When ordered Cs0.5Rb0.5EuBi [#99] is calculated with r2SCAN+rVV10 shifted to the HSE06 gap, the refractive index at long wavelengths is 2.57, the electronic permittivity is 6.59, the refractive index at 589 nm is 2.61, the birefringence at long wavelengths is 0.123, the birefringence at 589 nm is 0.026 and the onset of direct absorption at 1 per μm is 1.38 eV.
We ran r2SCAN+U on PbFe2V2O8F2 [#12] and found that its largest spin moment within a sphere is 4.02 μB and its best other order less best altermagnet is -0.3 meV per magnetic atom.